First-principles data

LDA run on Ge₂SbGaTe₅ [P3m1] finished: formation energy = -0.13 eV/atom
GGA-PBEsol run on Mg3Zn3Te2Se4 [Cm] finished: formation energy = -0.80 eV/atom